formula, symmetry, case, observed, functional, remark, result
Cu4Zn8Sn, C2/m, "Cd substituting for Zn (14-fold site), 1 in 16", -, LDA, doubtful: it includes the strain energy of another functional's geometry, substitution energy E_sub 0.29 eV
InGaP2, P1, "Ru substituting for Ga (site 1 of 2), 1 in 8", -, r2SCAN, -, lattice parameter a 4.028 Å; unit cell dimension b 6.901 Å; lattice parameter c 6.929 Å; average distance from the dopant site to its 4 nearest neighbors 2.288 Å; relative change in volume per atom -0.572 %
L12 SnPd3(311) slab, -, 3.6-Å-thick slab, -, EV93, -, computed band gap E_g 0.00 eV
CoCuSn4, P4/mmm, -, -, OFR2, -, electronic DOS in a window of about ±0.2 eV centered on the Fermi energy 0.430 states/eV per atom
TiHf2Se6, -, "vanadium substitutional on titanium in a sheet, 1/4 substitution", -, r2SCAN, -, lattice parameter a 6.404 Å; vertical distance between the top and bottom atoms 3.095 Å; average distance from the dopant site to its 6 nearest neighbors 2.570 Å; change in the in-plane area per atom -0.710 %
Y3AgZn2, P4/mmm, "(101) surface, 6.7 Å film", -, HSE06, doubtful: it includes the strain energy of another functional's geometry, surface energy γ 1.35 J/m2
TiZr2S4Se2, "Cm, No. 8", -, -, r2SCAN+D3(BJ), -, m_h* (harmonic average over directions) 0.303 mₑ
alpha-As2Te3, "C2/m, No. 12", "molybdenum substitutional on arsenic (6-fold site), 12.5% Mo substitution", undoped As2Te3 (C2/m): band gap 1.0 eV (298 K), HSE06, -, computed largest eigenvalue gap in the neighborhood of the Fermi level 0.585 eV; computed highest occupied to lowest unoccupied eigenvalue gap 0.585 eV; total spin magnetic moment of the cell 3 μ_B; largest single-site spin moment (m_max) 2.397 μ_B